Crystal, Symmetry, Case, Functional, Remark, Result
RbKGeAs₂, #46, -, PBEsol, -, bulk modulus 21 GPa
Nb₃WTa₂, #38, -, PBEsol, without LO-TO splitting, highest zone-center phonon 225 cm⁻¹
Ni₃MnS₄, #215, -, PET-OMat-S (machine-learned potential), -, lowest optical phonon at the zone centre (negative if imaginary) 110.2 cm⁻¹
Cd₃HgMg₂S₃Te₃, #157, -, r2SCAN, -, electron effective mass 0.16 electron masses
ZrNbCN, P4/mmm, -, PBEsol, -, phonon-limited resistivity at 300 K 17.6 μΩ cm
Al₃InP₃As, #25, biaxially strained by -0.75% in the (001) plane, r2SCAN, -, computed smallest direct gap 1.885 eV
AlRuSr₂O₆, #225, -, HSE12s, not the ground state, volume 11.1 Å³ per atom
LaCsS₂, #166, -, PBEsol, without LO-TO splitting, highest zone-center phonon 239 cm⁻¹
LiAuPtTi, #119, -, r2SCAN, -, volume 15.1 Å³ per atom
SnNi₄Gd, #65, -, r2SCAN, -, magnetic moment 1.17 μB per atom
LuNi4Au, F-43m, -, HSE06, without LO-TO splitting, highest zone-center phonon 324 cm⁻¹
Y2In3Ga3P8, P3m1, -, r2SCAN, -, hole mass (harmonic mean over directions) 0.328 m_e